First-principles data

We ran HSE06 on F-43m GaSb(100) on F-43m CuI(100), fit 2 (remark: not checked against measurements) and found that its VBO (film − the substrate) is 0.27 eV and its CBO (film − the substrate) is -1.62 eV. When PdCoO2 on a 6H-SiC (000-1) substrate is calculated with r2SCAN, the interfacial energy γ is -2.61 J/m².